Relaxed structures from a DFT study of interstitial H near the interface of orthorhombic Hf0.5Zr0.5O2(100) on amorphous Al2O3

They can include metastable forms and reference structures, such as a clean host or a free molecule. Learned potentials proposed many of the starting structures, and made any amorphous part.

A periodic cell (Al54HHf25O181Zr25, charge -1), relaxed in r2SCAN:
286
Lattice="11.3069 0 0 0.0483 11.343 0 0 0 24.4208" pbc="T T T"
O 6.193 1.604 0.054
O 1.378 3.411 0.146
O 3.616 8.186 0.113
O 7.533 8.699 0.121
O 4.49 10.783 0.094
O 4.702 4.488 0.205
O 8.623 6.121 0.153
O 10.089 10.078 0.384
O 9.044 2.186 0.538
O 11.134 6.455 0.506
O 1.825 10.987 0.516
Zr 6.432 11.111 0.933
Zr 4.145 6.39 1.049
Zr 1.914 1.656 1.125
Zr 8.865 4.245 1.134
Zr 11.108 8.319 1.236
Hf 5.546 3.047 1.439
Hf 1.077 5.071 1.409
Hf 9.89 0.613 1.548
Hf 7.553 7.211 1.504
Hf 3.263 9.738 1.463
O 3.793 1.827 1.78
O 8.175 10.951 1.96
O 10.653 4.06 2.07
O 1.558 8.604 2.064
O 5.933 6.159 2.219
O 9.446 7.919 2.414
O 0.426 1.135 2.487
O 7.313 3.411 2.532
O 2.799 5.641 2.518
O 5.104 10.214 2.465
O 6.073 1.221 2.68
O 3.876 8.001 2.729
O 1.638 3.397 2.766
O 8.372 5.67 2.792
O 10.585 10.264 2.863
O 0.38 6.419 3.088
O 7.101 8.536 3.106
O 2.657 10.94 3.12
O 9.406 1.756 3.222
O 4.879 3.934 3.201
Zr 4.363 0.645 3.72
Zr 8.811 9.658 3.712
Zr 11.154 2.895 3.777
Zr 2.123 7.435 3.791
Zr 6.593 5.132 3.865
Hf 7.568 1.842 4.064
Hf 3.078 4.088 4.106
Hf 9.887 6.369 4.072
Hf 5.335 8.659 4.091
Hf 0.816 10.898 4.101
O 3.179 2.023 4.61
O 0.951 8.861 4.647
O 7.72 11.118 4.617
O 10.008 4.339 4.652
O 5.443 6.618 4.688
O 0.155 1.28 5.119
O 2.418 5.826 5.122
O 9.222 8.096 5.09
O 4.695 10.396 5.12
O 6.947 3.529 5.169
O 5.809 1.306 5.355
O 1.317 3.554 5.396
O 8.098 5.835 5.381
O 3.562 8.132 5.382
O 10.371 10.372 5.434
O 8.843 2.019 5.825
O 4.357 4.293 5.827
O 11.135 6.565 5.806
O 6.632 8.852 5.803
O 2.097 11.08 5.831
Zr 1.957 1.79 6.41
Zr 8.752 4.086 6.418
Zr 4.234 6.369 6.415
Zr 11.009 8.633 6.412
Zr 6.515 10.909 6.395
Hf 9.982 0.616 6.728
Hf 5.504 2.877 6.74
Hf 0.971 5.144 6.727
Hf 7.774 7.425 6.723
Hf 3.268 9.702 6.752
O 6.091 6.258 7.245
O 3.801 1.704 7.283
O 10.591 3.978 7.29
O 1.54 8.589 7.297
O 8.322 10.814 7.309
O 0.459 1.106 7.714
O 2.738 5.662 7.709
O 7.266 3.413 7.751
O 9.533 7.947 7.772
O 5.062 10.199 7.802
O 6.167 1.153 8.022
O 1.629 3.384 8.042
O 8.463 5.67 7.995
O 3.904 7.957 8.003
O 10.648 10.203 8.039
O 9.404 1.761 8.489
O 4.907 3.974 8.479
O 0.378 6.28 8.451
O 7.17 8.503 8.46
O 2.696 10.807 8.501
Zr 6.639 5.158 9.025
Zr 2.123 7.383 9.021
Zr 4.411 0.586 9.055
Zr 11.121 2.867 9.056
Zr 8.85 9.723 9.11
Hf 0.829 10.807 9.302
Hf 7.613 1.84 9.435
Hf 3.114 3.998 9.377
Hf 9.888 6.392 9.375
Hf 5.393 8.572 9.417
O 5.371 6.532 9.822
O 3.207 1.961 9.928
O 0.918 8.799 9.92
O 10.074 4.364 10.009
O 7.693 11.159 9.978
O 2.44 5.725 10.241
O 0.213 1.192 10.256
O 7.065 3.591 10.335
O 9.298 8.124 10.433
O 4.733 10.336 10.522
O 8.069 5.896 10.562
O 5.769 1.371 10.693
O 1.303 3.479 10.702
O 3.522 8.051 10.667
O 10.309 10.46 10.66
O 6.765 8.881 11.01
O 8.895 1.988 11.211
O 4.358 4.224 11.205
O 11.122 6.618 11.179
O 2.098 10.887 11.194
Zr 1.85 1.534 11.517
Zr 8.606 4.15 11.7
Zr 4.098 6.253 11.651
Zr 11.047 8.782 11.672
Zr 6.474 10.859 11.734
Hf 0.787 5.051 11.871
Hf 7.877 7.426 11.979
Hf 3.387 9.517 12.124
Hf 9.963 0.631 12.306
Hf 5.292 2.699 12.262
O 5.907 6.822 12.342
O 3.322 2.067 12.739
O 10.459 4.138 12.673
O 2.323 5.922 12.735
O 8.418 10.585 12.692
O 1.506 8.544 12.801
O 0.399 1.666 12.925
O 7.083 3.314 12.981
O 8.303 5.7 13.104
O 9.68 8.071 13.148
O 5.632 0.831 13.176
O 5.217 9.671 13.172
O 11.12 10.37 13.154
O 3.801 7.66 13.438
H 7.669 1.049 13.804
Al 5.615 7.801 13.888
O 7.387 8.22 13.871
O 2.894 10.452 13.9
O 9.563 2.011 14.035
Al 11.015 3.028 13.987
O 1.36 3.915 13.954
O 4.393 3.821 14.128
Al 2.102 7.163 14.057
Al 8.622 9.5 14.133
Al 2.864 2.935 14.193
Al 1.223 9.926 14.209
Al 7.9 2.559 14.401
O 0.318 6.401 14.509
Al 6.436 0.493 14.79
Al 7.678 5.7 14.751
O 5.935 6.072 14.802
Al 10.167 7.357 14.759
Al 4.263 9.976 15
Al 4.485 5.173 15.209
O 1.606 8.441 15.298
O 7.743 10.563 15.305
O 8.103 4.102 15.384
Al 0.969 4.998 15.443
O 2.77 5.827 15.385
O 10.018 9.05 15.427
O 2.345 2.1 15.549
O 5.246 8.503 15.498
O 10.823 3.921 15.641
O 6.74 2 15.651
O 8.912 6.582 15.747
O 0.776 10.976 15.651
O 5.125 11.316 15.802
Al 1.677 0.895 16.509
O 3.249 9.976 16.518
Al 9.35 4.012 16.639
Al 11.003 9.971 16.597
O 4.462 4.871 16.965
Al 6.122 8.159 16.99
Al 2.231 8.671 16.952
Al 8.183 10.33 16.984
Al 7.26 2.035 17.282
O 9.032 2.35 17.266
O 1.188 5.247 17.253
O 7.861 8.638 17.343
O 6.638 6.472 17.436
Al 2.94 5.681 17.473
O 9.807 10.923 17.456
Al 4.373 11.03 17.468
O 0.48 1.402 17.739
Al 8.55 6.89 17.675
O 7.312 0.327 17.812
O 3.101 7.404 17.777
O 0.721 9.181 17.816
O 2.81 0.662 17.862
Al 5.933 4.889 17.95
O 5.356 9.435 17.913
O 8.938 5.08 17.996
Al 10.112 1.243 18.145
O 6.432 3.228 18.167
O 10.332 7.144 18.264
Al 0.228 5.858 18.614
O 5.055 0.268 19.032
Al 1.648 1.098 19.172
O 3.108 5.365 19.3
Al 0.045 8.346 19.307
Al 6.904 0.093 19.514
O 1.216 7.011 19.506
Al 4.977 9.273 19.593
O 10.159 2.083 19.749
O 1.649 2.854 19.74
O 5.821 5.017 19.706
O 7.976 6.837 19.724
O 10.833 4.725 19.765
Al 3.06 7.264 19.76
O 3.198 9.229 19.825
O 4.978 7.533 19.88
Al 9.024 5.143 19.953
O 0.528 11.2 19.983
O 8.723 0.143 20.128
O 9.832 8.913 20.134
Al 3.034 3.892 20.23
O 4.423 2.839 20.272
Al 6.261 3.388 20.336
O 8.123 3.696 20.324
O 6.78 1.623 20.402
Al 0.046 3.182 20.395
Al 6.299 6.523 20.356
O 6.408 9.999 20.372
O 2.755 0.565 20.523
Al 4.439 1.093 20.451
Al 8.575 1.96 20.657
Al 10.244 10.603 20.669
Al 2.045 10.26 20.75
O 0.823 8.952 20.98
Al 8.908 7.71 21.143
O 9.318 6.001 21.56
O 3.04 7.181 21.808
O 2.498 4.294 21.927
O 5 0.308 21.974
O 0.182 2.744 22.106
O 6.434 6.295 22.086
O 7.753 8.726 22.051
Al 6.324 10.303 22.116
O 6.165 3.561 22.204
O 8.7 2.072 22.429
O 0.468 6.353 22.436
Al 0.279 8.113 22.412
O 2.785 10.104 22.418
O 10.306 10.57 22.422
Al 2.129 5.903 22.638
O 5.3 8.908 22.583
Al 3.595 8.56 22.807
Al 1.763 2.976 22.896
O 9.874 7.991 22.9
Al 3.638 0.147 23.112
Al 6.601 7.801 23.13
Al 7.18 2.519 23.282
Al 10.058 6.002 23.286
O 2.723 1.609 23.377
Al 10.162 2.465 23.435
Al 6.045 4.998 23.371
Al 8.859 9.592 23.41
O 7.438 10.88 23.391
O 10.039 4.228 23.764
O 0.826 8.933 23.835
Al 0.262 10.677 23.821
O 11.159 1.093 24.221
O 5.92 6.696 24.337
O 7.121 3.953 24.404
O 2.422 5.838 24.367

A periodic cell (Al54HHf25O181Zr25, net moment 1 μB), relaxed in r2SCAN:
286
Lattice="11.3069 0 0 0.0483 11.343 0 0 0 24.4208" pbc="T T T"
O 7.114 3.972 0.042
O 6.204 1.6 0.078
O 1.385 3.421 0.142
O 8.623 6.134 0.149
O 3.619 8.193 0.108
O 7.513 8.714 0.12
O 4.49 10.781 0.091
O 4.693 4.489 0.211
O 10.085 10.095 0.372
O 8.969 2.182 0.466
O 11.13 6.462 0.502
O 1.818 11.001 0.518
Zr 6.429 11.104 0.936
Zr 4.143 6.396 1.047
Zr 1.912 1.668 1.129
Zr 8.869 4.268 1.14
Zr 11.103 8.332 1.226
Hf 5.547 3.048 1.448
Hf 1.077 5.079 1.405
Hf 9.877 0.63 1.54
Hf 7.549 7.226 1.503
Hf 3.255 9.743 1.461
O 3.79 1.828 1.785
O 8.176 10.96 1.955
O 10.657 4.036 2.053
O 1.553 8.602 2.055
O 5.932 6.172 2.222
O 9.446 7.932 2.411
O 0.421 1.146 2.492
O 2.798 5.647 2.515
O 5.095 10.22 2.465
O 7.317 3.417 2.552
O 6.07 1.224 2.687
O 3.869 8.006 2.725
O 1.639 3.403 2.762
O 8.375 5.68 2.787
O 10.582 10.283 2.844
O 0.376 6.409 3.088
O 7.099 8.547 3.103
O 2.649 10.942 3.12
O 9.398 1.77 3.204
O 4.88 3.941 3.207
Zr 4.357 0.649 3.717
Zr 8.813 9.67 3.706
Zr 11.155 2.902 3.776
Zr 2.117 7.44 3.786
Zr 6.595 5.137 3.861
Hf 7.562 1.85 4.066
Hf 3.076 4.094 4.103
Hf 9.886 6.381 4.075
Hf 5.329 8.666 4.085
Hf 0.807 10.911 4.094
O 3.169 2.027 4.61
O 0.939 8.872 4.632
O 7.71 11.122 4.609
O 10.003 4.345 4.651
O 5.446 6.623 4.691
O 0.148 1.29 5.138
O 2.416 5.833 5.12
O 9.216 8.108 5.088
O 4.688 10.402 5.119
O 6.941 3.538 5.183
O 5.804 1.314 5.353
O 1.306 3.564 5.386
O 8.098 5.84 5.383
O 3.559 8.136 5.373
O 10.358 10.387 5.412
O 8.841 2.023 5.822
O 4.348 4.294 5.83
O 11.13 6.576 5.804
O 6.625 8.857 5.801
O 2.077 11.085 5.839
Zr 1.959 1.8 6.402
Zr 8.749 4.084 6.414
Zr 4.23 6.375 6.406
Zr 11.011 8.656 6.399
Zr 6.511 10.915 6.386
Hf 9.991 0.619 6.731
Hf 5.506 2.88 6.736
Hf 0.969 5.155 6.715
Hf 7.759 7.433 6.712
Hf 3.261 9.707 6.745
O 3.799 1.706 7.273
O 10.586 3.991 7.304
O 6.084 6.267 7.251
O 1.548 8.558 7.265
O 8.327 10.815 7.291
O 2.734 5.67 7.707
O 0.46 1.137 7.769
O 7.268 3.414 7.772
O 9.53 7.957 7.76
O 5.067 10.192 7.794
O 6.159 1.152 8.019
O 1.645 3.391 8.006
O 8.449 5.672 7.997
O 3.905 7.96 8.002
O 10.68 10.228 8.015
O 9.389 1.771 8.482
O 4.914 4.001 8.466
O 0.369 6.282 8.45
O 7.168 8.502 8.466
O 2.699 10.79 8.503
Zr 4.395 0.573 9.036
Zr 11.134 2.851 9.033
Zr 6.624 5.163 9.025
Zr 2.104 7.414 8.994
Zr 8.883 9.721 9.061
Hf 3.116 4.02 9.33
Hf 9.864 6.404 9.339
Hf 7.602 1.85 9.425
Hf 5.385 8.577 9.403
Hf 0.84 10.888 9.374
O 5.359 6.537 9.837
O 3.329 2.033 9.928
O 0.922 8.819 9.906
O 10.118 4.381 10.044
O 7.713 11.148 9.957
O 2.42 5.735 10.238
O 11.273 1.216 10.433
O 6.99 3.587 10.377
O 9.253 8.111 10.415
O 4.715 10.327 10.532
O 1.315 3.456 10.613
O 8.072 5.858 10.575
O 10.281 10.414 10.62
O 5.785 1.316 10.693
O 3.496 8.054 10.664
O 6.735 8.863 11.043
O 11.103 6.658 11.13
O 8.809 2.029 11.208
O 4.356 4.255 11.23
O 2.041 10.847 11.255
Zr 1.848 1.557 11.417
Zr 4.067 6.262 11.648
Zr 11.028 8.766 11.63
Zr 8.644 4.13 11.694
Hf 0.765 5.082 11.703
Zr 6.542 10.843 11.696
Hf 7.85 7.391 11.972
Hf 5.347 2.715 12.131
Hf 3.365 9.521 12.093
Hf 10.044 0.65 12.165
O 5.888 6.797 12.355
O 3.455 1.97 12.678
O 10.573 4.15 12.686
O 8.42 10.651 12.702
O 2.259 5.79 12.77
O 1.467 8.491 12.813
O 0.386 1.645 12.97
O 7.054 3.404 12.982
O 8.336 5.684 13.145
O 9.644 8.051 13.125
O 11.073 10.332 13.11
O 6.091 0.897 13.201
O 5.154 9.757 13.25
O 3.768 7.637 13.399
O 9.399 2.051 13.903
Al 5.577 7.779 13.898
O 7.349 8.224 13.868
O 2.823 10.452 13.921
Al 10.982 2.982 14.007
Al 2.077 7.096 14.067
Al 8.659 9.479 14.069
Al 2.943 2.777 14.162
O 4.401 3.719 14.247
Al 1.145 9.831 14.165
O 1.43 3.648 14.347
Al 7.866 2.746 14.38
H 2.73 0.594 14.53
O 0.3 6.373 14.555
Al 10.119 7.291 14.733
Al 6.41 0.305 14.816
Al 7.625 5.739 14.766
O 5.876 6.074 14.803
Al 4.2 9.932 15.002
O 2.603 1.356 15.17
Al 4.441 5.144 15.229
O 1.665 8.411 15.296
O 7.782 10.531 15.264
O 2.757 5.84 15.398
O 10 8.986 15.401
O 6.984 1.779 15.506
O 7.981 4.141 15.469
Al 0.927 4.963 15.494
O 5.143 8.474 15.521
O 10.706 3.945 15.633
O 0.694 10.872 15.603
O 8.868 6.576 15.768
O 5.091 11.27 15.807
Al 1.796 0.525 16.538
Al 10.95 9.895 16.585
O 3.096 10.139 16.555
Al 9.287 4.027 16.681
O 4.423 4.862 16.986
Al 6.058 8.133 17.011
Al 2.216 8.672 16.956
Al 8.179 10.3 16.968
Al 7.325 1.975 17.198
O 9.078 2.326 17.256
O 1.182 5.219 17.283
O 7.8 8.632 17.341
O 6.602 6.46 17.438
O 9.794 10.894 17.439
Al 2.93 5.704 17.487
Al 4.403 11.059 17.515
O 0.566 1.282 17.647
Al 8.516 6.893 17.698
O 7.282 0.286 17.773
O 3.109 7.431 17.775
O 0.709 9.178 17.811
O 2.934 0.829 17.867
O 6.439 3.201 17.928
Al 5.932 4.844 17.921
O 5.274 9.433 17.899
O 8.916 5.093 18.03
Al 10.185 1.216 18.105
O 10.318 7.155 18.263
Al 0.213 5.868 18.624
O 5.082 0.256 19.064
Al 1.693 1.145 19.153
O 3.124 5.394 19.315
Al 0.038 8.353 19.314
Al 6.931 0.099 19.506
O 1.215 7.023 19.495
Al 4.986 9.277 19.61
O 10.209 2.091 19.694
O 1.664 2.89 19.705
O 5.87 4.959 19.684
O 7.965 6.849 19.72
O 10.829 4.742 19.782
Al 3.06 7.279 19.78
O 3.205 9.243 19.834
O 4.984 7.527 19.863
Al 9.02 5.154 19.967
O 0.55 11.224 19.955
O 8.75 0.16 20.089
O 9.826 8.928 20.131
Al 3.054 3.914 20.235
O 4.447 2.857 20.319
O 8.134 3.695 20.315
Al 6.29 6.494 20.34
O 6.803 1.64 20.364
Al 0.064 3.198 20.387
O 6.442 9.99 20.355
O 2.77 0.587 20.509
Al 4.46 1.105 20.464
Al 6.284 3.39 20.468
Al 8.609 1.967 20.618
Al 2.049 10.284 20.748
Al 10.267 10.618 20.66
O 0.817 8.975 20.968
Al 8.899 7.726 21.142
O 9.303 6.017 21.565
O 3.031 7.201 21.799
O 2.506 4.313 21.924
O 5.016 0.301 21.969
O 0.211 2.753 22.094
O 6.404 6.275 22.076
O 7.742 8.726 22.056
Al 6.34 10.297 22.106
O 6.236 3.528 22.278
O 8.751 2.072 22.386
O 0.462 6.373 22.425
Al 0.275 8.135 22.407
O 2.782 10.126 22.414
O 10.325 10.593 22.41
Al 2.122 5.921 22.636
O 5.294 8.909 22.559
Al 3.588 8.579 22.806
Al 1.787 2.991 22.898
O 9.871 8.012 22.896
Al 3.653 0.158 23.112
Al 6.585 7.794 23.12
Al 10.058 6.016 23.288
O 2.738 1.619 23.375
Al 7.306 2.497 23.39
Al 10.187 2.477 23.41
Al 6.05 4.988 23.398
Al 8.854 9.603 23.413
O 7.45 10.894 23.378
O 10.037 4.236 23.758
O 0.828 8.949 23.829
Al 0.265 10.695 23.821
O 11.155 1.118 24.233
O 5.924 6.694 24.336
O 2.417 5.851 24.363

A periodic cell (Al54HHf25O181Zr25, charge -1), relaxed in r2SCAN:
286
Lattice="11.3069 0 0 0.0483 11.343 0 0 0 24.4208" pbc="T T T"
O 6.199 1.6 0.082
O 1.383 3.419 0.138
O 7.111 3.974 0.051
O 8.623 6.129 0.147
O 3.619 8.19 0.106
O 7.517 8.704 0.114
O 4.487 10.778 0.09
O 4.689 4.486 0.211
O 8.947 2.176 0.448
O 10.083 10.088 0.37
O 11.127 6.457 0.499
O 1.815 10.998 0.515
Zr 6.423 11.109 0.948
Zr 1.91 1.668 1.131
Zr 8.867 4.266 1.144
Zr 4.146 6.396 1.053
Zr 11.102 8.326 1.231
Hf 1.079 5.077 1.409
Hf 9.874 0.627 1.541
Hf 5.545 3.05 1.454
Hf 7.552 7.224 1.507
Hf 3.256 9.74 1.463
O 3.787 1.826 1.784
O 10.66 4.022 2.037
O 1.558 8.593 2.047
O 8.173 10.957 1.95
O 5.939 6.162 2.217
O 9.449 7.93 2.413
O 0.419 1.144 2.486
O 2.801 5.643 2.515
O 5.097 10.218 2.464
O 7.318 3.413 2.553
O 6.065 1.223 2.689
O 3.877 8.002 2.716
O 1.64 3.4 2.76
O 8.381 5.677 2.781
O 10.581 10.286 2.836
O 0.377 6.402 3.08
O 7.106 8.545 3.1
O 2.651 10.938 3.117
O 9.391 1.769 3.193
O 4.879 3.939 3.206
Zr 4.357 0.646 3.726
Zr 8.815 9.679 3.72
Zr 11.153 2.901 3.775
Zr 2.124 7.432 3.785
Zr 6.605 5.13 3.868
Hf 7.561 1.847 4.078
Hf 3.078 4.088 4.112
Hf 9.887 6.381 4.081
Hf 5.342 8.657 4.09
Hf 0.809 10.908 4.096
O 3.163 2.019 4.616
O 9.994 4.338 4.633
O 0.943 8.869 4.614
O 7.704 11.128 4.609
O 5.457 6.611 4.683
O 0.148 1.289 5.124
O 2.416 5.827 5.117
O 9.217 8.11 5.087
O 4.691 10.394 5.114
O 6.933 3.534 5.187
O 3.574 8.11 5.347
O 5.782 1.314 5.356
O 1.297 3.569 5.38
O 8.108 5.839 5.378
O 10.357 10.386 5.393
O 8.845 2.027 5.809
O 4.335 4.272 5.832
O 11.123 6.565 5.797
O 6.623 8.857 5.8
O 2.077 11.078 5.845
Zr 1.935 1.81 6.401
Zr 8.758 4.086 6.42
Zr 4.244 6.355 6.413
Zr 11.017 8.658 6.399
Zr 6.491 10.93 6.426
Hf 9.983 0.615 6.728
Hf 0.976 5.165 6.726
Hf 7.764 7.441 6.715
Hf 3.276 9.668 6.714
Hf 5.512 2.863 6.769
O 6.105 6.262 7.232
O 1.56 8.477 7.206
O 3.743 1.704 7.338
O 10.601 3.988 7.292
O 8.332 10.816 7.28
O 0.449 1.134 7.739
O 2.743 5.675 7.707
O 7.274 3.418 7.754
O 9.546 7.953 7.754
O 5.06 10.195 7.801
O 6.129 1.163 8.004
O 1.677 3.404 8.01
O 8.463 5.674 7.997
O 3.938 7.937 7.975
O 10.712 10.226 7.991
O 4.923 4.053 8.444
O 9.401 1.768 8.466
O 0.38 6.28 8.454
O 7.18 8.508 8.456
O 2.688 10.555 8.493
Zr 11.162 2.834 9.031
Zr 6.632 5.185 9.027
Zr 2.12 7.447 8.981
Zr 4.163 0.551 9.07
Zr 8.926 9.721 9.053
Hf 3.144 4.072 9.345
Hf 9.878 6.403 9.346
Hf 7.583 1.825 9.392
Hf 5.394 8.611 9.4
Hf 0.89 10.929 9.388
O 5.385 6.574 9.832
O 0.927 8.817 9.902
O 7.767 11.127 9.938
O 10.158 4.387 10.041
O 3.654 2.227 10.194
O 2.435 5.772 10.235
O 7.005 3.584 10.325
O 11.3 1.247 10.448
O 9.261 8.122 10.414
O 1.365 3.47 10.583
O 8.087 5.857 10.576
O 4.705 10.346 10.57
O 10.321 10.435 10.609
O 5.899 1.27 10.691
O 3.503 8.089 10.653
O 6.741 8.87 11.033
O 11.105 6.674 11.13
O 8.832 2.034 11.183
Zr 1.927 1.59 11.344
O 4.411 4.369 11.276
O 2.029 10.836 11.31
Zr 11.044 8.783 11.623
Zr 8.63 4.102 11.68
Hf 0.762 5.089 11.676
Zr 4.066 6.312 11.665
Zr 6.579 10.852 11.681
Hf 5.274 2.674 12.018
Hf 7.853 7.393 11.97
Hf 10.08 0.673 12.15
Hf 3.37 9.538 12.107
O 5.891 6.841 12.364
O 3.446 1.954 12.732
O 10.584 4.17 12.674
O 8.439 10.66 12.697
O 2.234 5.802 12.772
O 1.462 8.492 12.827
O 0.405 1.662 12.948
O 7.008 3.38 12.914
O 8.325 5.677 13.139
O 9.65 8.053 13.12
O 11.067 10.339 13.121
O 6.066 0.882 13.189
O 5.164 9.74 13.288
O 3.759 7.644 13.419
O 9.383 2.091 13.868
Al 5.581 7.812 13.902
O 7.365 8.226 13.878
O 2.827 10.454 13.943
Al 10.985 2.992 13.985
Al 2.06 7.102 14.072
Al 8.671 9.489 14.058
Al 2.937 2.78 14.196
Al 1.144 9.841 14.165
Al 7.818 2.747 14.327
O 4.375 3.728 14.3
O 1.422 3.648 14.374
H 2.723 0.601 14.545
O 0.288 6.383 14.577
Al 10.102 7.289 14.728
Al 6.393 0.294 14.796
Al 7.608 5.741 14.75
O 5.866 6.092 14.808
Al 4.2 9.93 15.013
O 2.597 1.353 15.196
Al 4.429 5.165 15.236
O 1.652 8.42 15.306
O 7.778 10.533 15.256
O 7.949 4.134 15.441
O 2.743 5.86 15.419
O 9.987 8.981 15.41
O 6.982 1.768 15.482
Al 0.909 4.965 15.5
O 5.138 8.473 15.542
O 10.685 3.955 15.624
O 0.687 10.872 15.613
O 8.856 6.565 15.767
O 5.092 11.266 15.822
Al 1.792 0.517 16.549
Al 10.943 9.889 16.585
O 3.091 10.137 16.572
Al 9.259 4.031 16.652
O 4.418 4.884 16.998
Al 6.057 8.134 17.02
Al 2.206 8.673 16.96
Al 8.174 10.301 16.956
Al 7.316 1.971 17.171
O 9.068 2.33 17.241
O 1.171 5.211 17.291
O 7.798 8.634 17.344
O 9.789 10.896 17.436
Al 2.917 5.71 17.482
O 6.599 6.462 17.451
Al 4.4 11.057 17.521
O 0.562 1.281 17.655
Al 8.509 6.887 17.686
O 7.281 0.288 17.77
O 3.092 7.435 17.792
O 0.698 9.176 17.82
O 2.926 0.823 17.882
O 6.432 3.198 17.904
Al 5.929 4.841 17.918
O 5.271 9.431 17.914
O 8.902 5.085 18.021
Al 10.176 1.224 18.086
O 10.308 7.148 18.266
Al 0.203 5.861 18.625
O 5.081 0.265 19.064
Al 1.686 1.14 19.161
O 3.113 5.392 19.319
Al 11.336 8.346 19.317
Al 6.923 0.098 19.501
O 1.201 7.015 19.504
Al 4.981 9.266 19.621
O 10.198 2.083 19.686
O 1.657 2.886 19.71
O 5.869 4.948 19.684
O 7.96 6.843 19.724
O 10.817 4.733 19.779
Al 3.049 7.273 19.782
O 3.202 9.239 19.845
O 4.978 7.517 19.869
Al 9.011 5.151 19.96
O 0.547 11.222 19.967
O 8.737 0.153 20.098
O 9.82 8.925 20.133
Al 3.047 3.913 20.236
O 4.441 2.857 20.331
O 8.129 3.691 20.315
Al 6.286 6.485 20.34
O 6.795 1.639 20.364
Al 0.053 3.19 20.383
O 6.433 9.992 20.357
O 2.766 0.585 20.517
Al 4.456 1.104 20.468
Al 6.281 3.387 20.485
Al 8.6 1.961 20.614
Al 10.258 10.616 20.661
Al 2.043 10.281 20.753
O 0.813 8.97 20.969
Al 8.895 7.721 21.143
O 9.301 6.011 21.563
O 3.026 7.197 21.802
O 2.501 4.311 21.926
O 5.011 0.299 21.971
O 0.206 2.748 22.089
O 6.401 6.268 22.076
O 7.738 8.722 22.052
Al 6.337 10.297 22.109
O 6.245 3.521 22.29
O 8.752 2.066 22.379
O 0.459 6.367 22.426
Al 0.271 8.13 22.407
O 2.778 10.121 22.418
O 10.321 10.589 22.41
Al 2.119 5.917 22.641
O 5.292 8.905 22.557
Al 3.586 8.575 22.807
Al 1.782 2.986 22.896
O 9.867 8.007 22.891
Al 3.648 0.154 23.114
Al 6.584 7.79 23.119
Al 10.054 6.01 23.288
O 2.734 1.616 23.371
Al 7.324 2.491 23.413
Al 10.183 2.473 23.405
Al 6.048 4.983 23.404
Al 8.85 9.598 23.414
O 7.447 10.89 23.38
O 10.03 4.229 23.753
O 0.824 8.944 23.828
Al 0.261 10.691 23.823
O 11.147 1.116 24.232
O 5.921 6.691 24.334
O 2.416 5.85 24.366
